At the HSE06 (VASP, on relaxed structures, arrangements: 3) level, the Ge jump along Si(0)-Si(2+)-O in model A of the SiO$_2$/Si(110) interface (entry 12, with Si-Si bond length 2.35 Å and Si-O-Si bond angle 137°) shows an energy after the jump minus energy before of -0.02 eV.
According to a tunnelling model on HSE06+SOC, the P_Ge defect with 5 Ti, 1 Ge and 1 Si neighbours in amorphous Ti$_{0.50}$(Si,Ge)0.50 at its contact with the Si$_{0.5}$Ge$_{0.5}$ substrate (site 6, wide sample 4) has a log₁₀ of contact resistivity ρ$_c$ in Ω-cm² of -8.78.
At the r2SCAN meta-GGA level, a (11-22) grain boundary in Ru with C in hole 3 shows an E$_{seg}$ per defect of 0.0800 eV and a grain boundary expansion of 0.416 angstrom.
According to r2SCAN (our DFT code, on VASP's structure), Se_Ge at the a-Ti$_{0.50}$(Si,Ge)0.50/Si$_{0.5}$Ge$_{0.5}$ interface (wide sample 3, plane 1, site 7, neighbors: 3 Ti, 2 Ge, 1 Si) has an impurity segregation energy from the bulk of -2.06 eV and a change in electron barrier height (ΔΦ$_B$,n) of -0.084 eV.
At the r2SCAN (our DFT code, on VASP's structure, k points: 4) level, As_Ge at the a-Ti$_{0.50}$(Si,Ge)0.50/Si$_{0.5}$Ge$_{0.5}$ contact (plane 4, site 3, 1 Ge + 3 Si neighbours, sample 2) shows an impurity segregation energy from the bulk of -0.39 eV and a change in electron barrier height (ΔΦ$_B$,n) of -0.342 eV.
According to r2SCAN (VASP, four layers), O$_{ads}$ on Pt(111) covered with one monolayer of Mo has an O adatom adsorption energy (1/4 ML) of -4.37 eV and an energy of adsorption of additional oxygen from 1/4 up to 1/2 monolayer coverage of -4.37 eV.
According to LDA (VASP, on a learned potential's structure, grain ang: 16, mesh ang: 16, relaxed ang: 12), a Σ5(210) molybdenum grain boundary with the atoms at its most open and most crowded sites removed has an E$_{seg}$ per defect of -2.17 eV and a grain boundary energy per unit area of 3.162 J/m2.
According to HSE06+SOC, the In_Ge substitutional defect with 2 Ti, 2 Ge and 2 Si nearest neighbors at site 2 in plane 1 of Si$_{0.5}$Ge$_{0.5}$/a-Ti$_{0.50}$(Si,Ge)0.50 interface sample 4 has an impurity segregation energy from the bulk of -0.85 eV and a change in electron barrier height (ΔΦ$_B$,n) of 0.096 eV.
At the BEEF-vdW (VASP) level, O-covered Ti(0001) under a strain of +1% shows an O adatom adsorption energy (1/4 ML) of -5.78 eV and a work function change at 1/4 ML of -0.04 eV.
At the the mean of r2SCAN and BEEF-vdW level, O-covered Os(0001) under a strain of +4% shows an O adatom adsorption energy (1/4 ML) of -2.80 eV, a surface-normal vibrational wavenumber of O at 1/4 ML of 463 1/cm and an energy to exchange the top two layers with adsorbed oxygen of 0.00 eV/atom.
At the r2SCAN (our DFT code, on a learned potential's structure, cutoff ev: 550, lead ang: 30, mesh ang: 40, transmission mesh ang: 220) level, a Σ5(310) grain boundary in Cu, second form shows a RA product of 0.206 fΩ m².
At the r2SCAN meta-GGA level, silicon contacted by amorphous Ti$_{0.33}$Si$_{0.67}$ (sample 3) with As in place of Si at site 1 of plane 1 (4 neighboring Si atoms) shows a dopant-induced volume change of 1.48 Å³, a remaining energy difference once the dopant is removed of 0.00072 eV and a magnitude of the irreversible volume change left after dopant removal of 0.10 Å³.
At the r2SCAN (our DFT code, on a learned potential's structure, mesh ang: 32) level, a Σ3(111) grain boundary in Cu with substitutional O at the tight site (7-fold supercell) shows an E$_{seg}$ per defect of 0.22 eV and a grain boundary energy per unit area of 0.11 J/m2.
According to the mean of r2SCAN and BEEF-vdW, O-covered Al(111) under a strain of -4.9% has an O adatom adsorption energy (1/4 ML) of -4.35 eV, an energy of adsorption of additional oxygen from 1/4 up to 1/2 monolayer coverage of -4.32 eV, an E$_{ads}$(O) from 1/2 to 1 ML of -4.57 eV, a work function change at 1/4 ML of 0.09 eV and an energy to exchange the top two layers with adsorbed oxygen of 0.00 eV/atom.
At the r2SCAN (VASP) level, oxygen on a monolayer of Pt on Ir(111), after 1000 L of O2 at 450 K shows an adsorption energy of the last O atoms added of -0.73 eV and an E$_{ads}$,avg(O) of -0.66 eV.
According to the mean of r2SCAN and BEEF-vdW, O* on +3%-strained Re_ML/Ir/Re(0001) has an E$_{ads}$(O) from 1/2 to 1 ML of -3.22 eV and an energy to exchange the top two layers with adsorbed oxygen of 0.51 eV/atom.
According to r2SCAN meta-GGA, a Σ27(115) Ir GB with P_i in cavity 1 has an E$_{seg}$ per defect of -2.92 eV, a grain boundary energy per unit area of 0.45 J/m2 and a grain boundary expansion of 0.638 angstrom.
At the the mean of r2SCAN and BEEF-vdW level, oxygen on a monolayer of Co on Rh(111) at -4% strain shows an O adatom adsorption energy (1/4 ML) of -2.80 eV, an energy of adsorption of additional oxygen from 1/4 up to 1/2 monolayer coverage of -1.53 eV, an E$_{ads}$(O) from 1/2 to 1 ML of -1.64 eV, a work function change at 1/4 ML of 0.50 eV and an energy to exchange the top two layers with adsorbed oxygen of 0.35 eV/atom.
According to r2SCAN (VASP), oxygen on a monolayer of Al on Mo on Al(111) has an O adatom adsorption energy (1/4 ML) of -4.18 eV, an energy of adsorption of additional oxygen from 1/4 up to 1/2 monolayer coverage of -4.49 eV and an E$_{ads}$(O) from 1/2 to 1 ML of -5.53 eV.
According to the mean of r2SCAN and BEEF-vdW, O/Zn(1 ML)/Os/Re(0001) (ε = +3%) has an O adatom adsorption energy (1/4 ML) of -2.32 eV, an energy of adsorption of additional oxygen from 1/4 up to 1/2 monolayer coverage of -1.94 eV, an E$_{ads}$(O) from 1/2 to 1 ML of -0.04 eV, a work function change at 1/4 ML of 0.53 eV, a surface-normal vibrational wavenumber of O at 1/4 ML of 353 1/cm and an energy to exchange the top two layers with adsorbed oxygen of 0.87 eV/atom.
According to r2SCAN meta-GGA, W Σ3(112) GB (3× cell, F_i at site 1, Si_i at site 3, P_W at the compressed site) has an E$_{seg}$ per defect of -0.2 eV and a grain boundary expansion of 1.04 angstrom.
At the HSE06 (VASP, on relaxed structures, arrangements: 3, mesh: 1, relaxer: hse06) level, C diffusion via the Si²⁺-O-Si⁴⁺ pathway (across 26, ∠Si-O-Si = 159°) at the rough SiO$_2$/Si(001) interface shows an energy barrier for the hop of 0.29 eV.
At the r2SCAN (VASP, on a learned potential's structure, cutoff ev: 450, mesh ang: 45) level, a Σ19(331) grain boundary in Cu with S for its roomy atom, in a 2-fold cell shows an E$_{seg}$ per defect of -0.78 eV and a grain boundary energy per unit area of 0.47 J/m2.
According to BEEF-vdW (VASP, hop ceiling: 3, runs: 64), O on W(110) exposed to 1.38 L O$_2$ at 300 K has an adsorption energy of the last O atoms added of -3.92 eV and an E$_{ads}$,avg(O) of -3.94 eV.